DFT results

Within GGA-PBEsol, SrMg2H6 (P-31m, no. 162) is found to have a C33 of 54.34 GPa, a C44 of 24.43 GPa, a ν_VRH of 0.270, a v_L (polycrystal) of 5.680 km/s, a polycrystalline shear wave velocity of 3.188 km/s and a θ_D from the mean sound velocity of 451.6 K. Within PET-OMat-S (machine-learned potential), Cd4Hg6Se4Te5S (Pm, no. 6) is found to have a bulk modulus K of 37 GPa. Within vdW-DF-cx, a sheet of WTe2 (P-6m2, no. 187) (thickness of 2 layers) (remark: doubtful) is found to have an electron band mass of 0.34 mₑ. The point defect Ge_Al (next to 8 Al and 4 Mg) in MgAl2 (Fddd, no. 70) (1-in-16 replacement) was studied in r²SCAN, where its a-axis lattice constant equals 5.883 Å, its b equals 5.883 Å, its lattice constant c equals 24.79 Å, its mean dopant–neighbour distance over the 12 closest atoms equals 2.925 Å and its relative change in volume per atom equals 0.203 %. Within r²SCAN, a neutral F vacancy in BaCoF6 (R-3m) (32-atom cell) is found to have a net magnetic moment of the simulation cell (spin only) of 19 Bohr magnetons and a maximum local spin moment of 3.441 Bohr magnetons. The point defect In_Pt in tetragonal PtS (1-in-16 replacement) was studied in r²SCAN, where its a-axis lattice constant equals 3.514 Å, its lattice constant c equals 6.165 Å, its mean dopant–neighbour distance over the 4 closest atoms equals 2.578 Å and its relative change in volume per atom equals 1.924 %. Bi substituting for Ta in Ca2Ta2O7 (Fd-3m) (1 in 8) was studied in LAK, where its calculated E_LUMO − E_HOMO equals 1.310 eV. Within SevenNet-l3i5 (machine-learned potential), K2CuCoH6 (P-3m1) is found to have an isotropic shear modulus μ (Hill approximation) of 14.29 GPa, a Hill Young's modulus E_H of 36.06 GPa, a C11 of 38.72 GPa, a C12 of 12.02 GPa, a C13 of 7.84 GPa and a C33 of 115.7 GPa.